Task: estimate the PBEsol result for rhombohedral AlIn2N4Sc [R3m] (remark: without LO-TO splitting).
Answer: highest Γ-point phonon frequency 648 1/cm

Q: What does PBEsol give for tetragonal LiO4RbW [I-4] (remark: without LO-TO splitting)?
A: The highest Γ-point phonon frequency is 945 1/cm.

Q: What does SevenNet-0 (machine-learned potential) give for hexagonal CNb2Ti [P63/mmc] (remark: without LO-TO splitting)?
A: The highest Γ-point phonon frequency is 602 1/cm.

Task: estimate the MACE-MPA-0 (machine-learned potential) result for tetragonal LaRhScSi2 [I-4m2] (remark: without LO-TO splitting).
Answer: highest Γ-point phonon frequency 342 1/cm

Task: estimate the PET-OMat-S (machine-learned potential) result for rhombohedral AgCu2Ni [R-3m] (remark: without LO-TO splitting).
Answer: highest Γ-point phonon frequency 264 1/cm

Task: estimate the PBEsol result for Cs2GeCl5Br [I4mm] (remark: without LO-TO splitting).
Answer: highest Γ-point phonon frequency 296 1/cm

Q: What does PBEsol give for trigonal CNSn2Zr4 [P-3m1] (remark: without LO-TO splitting)?
A: The highest Γ-point phonon frequency is 580 1/cm.

Task: estimate the rVV10 result for TiSnPtS6 [R3] (remark: without LO-TO splitting).
Answer: highest Γ-point phonon frequency 318 1/cm

Q: What does PBEsol give for PdAgZnIn [F-43m] (remark: without LO-TO splitting)?
A: The highest Γ-point phonon frequency is 160 1/cm.

Q: What does PBEsol give for orthorhombic CrGa5Ti6 [Immm] (remark: without LO-TO splitting)?
A: The highest Γ-point phonon frequency is 303 1/cm.

Q: What does rVV10 give for orthorhombic Se4SnZr [Imm2] (remark: without LO-TO splitting)?
A: The highest Γ-point phonon frequency is 249 1/cm.

Task: estimate the SevenNet-l3i5+D3(BJ) (machine-learned potential) result for Sr2SnI6 [C2/m] (remark: without LO-TO splitting).
Answer: highest Γ-point phonon frequency 139 1/cm

Task: estimate the SevenNet-l3i5 (machine-learned potential) result for monoclinic O4TiV [P21/m] (remark: without LO-TO splitting).
Answer: highest Γ-point phonon frequency 922 1/cm

Q: What does SevenNet-0 (machine-learned potential) give for trigonal Ge2O6Zr [P-31m] (remark: without LO-TO splitting)?
A: The highest Γ-point phonon frequency is 702 1/cm.

Task: estimate the PET-OMat-S (machine-learned potential) result for hexagonal Ni3Sc2Zn [P63/mmc] (remark: without LO-TO splitting).
Answer: highest Γ-point phonon frequency 303 1/cm

Q: What does PBEsol give for SrCF [C2/m] (remark: without LO-TO splitting)?
A: The highest Γ-point phonon frequency is 1889 1/cm.

Q: What does PET-MAD-S 1.6 (machine-learned potential) give for ZrTi4 [I4/m] (remark: without LO-TO splitting)?
A: The highest Γ-point phonon frequency is 193 1/cm.

Task: estimate the EAM (force field) result for trigonal Ag3Al3Cu2 [P3m1] (remark: without LO-TO splitting).
Answer: highest Γ-point phonon frequency 278 1/cm

Q: What does PET-OMAD-S+D3(BJ) (machine-learned potential) give for Cu2ZrSSeTe [C2/m] (remark: without LO-TO splitting)?
A: The highest Γ-point phonon frequency is 337 1/cm.

Q: What does PET-MAD-S 1.6 (machine-learned potential) give for monoclinic CuPd4Sn [C2/m] (remark: without LO-TO splitting)?
A: The highest Γ-point phonon frequency is 199 1/cm.

Q: What does r2SCAN give for tetragonal FeNiSn2V2 [I-42d] (remark: without LO-TO splitting)?
A: The highest Γ-point phonon frequency is 291 1/cm.

Q: What does SevenNet-l3i5 (machine-learned potential) give for Ti3TaRu2 [P4/mmm] (remark: without LO-TO splitting)?
A: The highest Γ-point phonon frequency is 303 1/cm.

Q: What does SevenNet-0 (machine-learned potential) give for tetragonal GeO6ScTa [P42nm] (remark: without LO-TO splitting)?
A: The highest Γ-point phonon frequency is 786 1/cm.

Q: What does PBEsol give for rhombohedral CdHg3Se2Te2 [R3m] (remark: without LO-TO splitting)?
A: The highest Γ-point phonon frequency is 168 1/cm.

Q: What does PET-OMAD-S (machine-learned potential) give for tetragonal Al2MoW [P4mm] (remark: without LO-TO splitting)?
A: The highest Γ-point phonon frequency is 358 1/cm.

Q: What does PBEsol give for trigonal CaCu2Ga2Sc [P-3m1] (remark: without LO-TO splitting)?
A: The highest Γ-point phonon frequency is 246 1/cm.

Q: What does PBEsol give for trigonal Br6CrMgRb [P312] (remark: without LO-TO splitting)?
A: The highest Γ-point phonon frequency is 293 1/cm.

Q: What does PBEsol give for tetragonal AgAlCd2Se4 [I-42m] (remark: without LO-TO splitting)?
A: The highest Γ-point phonon frequency is 341 1/cm.

Q: What does PBEsol give for hexagonal AuC2CuV4 [P-6m2] (remark: without LO-TO splitting)?
A: The highest Γ-point phonon frequency is 736 1/cm.

Task: estimate the PBEsol result for tetragonal GaNi2Si [P4/mmm] (remark: without LO-TO splitting).
Answer: highest Γ-point phonon frequency 340 1/cm

Q: What does PBEsol give for tetragonal Mo3NbW [I4mm] (remark: without LO-TO splitting)?
A: The highest Γ-point phonon frequency is 260 1/cm.

Q: What does PBEsol give for trigonal RuZn2Zr3 [P-3m1] (remark: without LO-TO splitting)?
A: The highest Γ-point phonon frequency is 225 1/cm.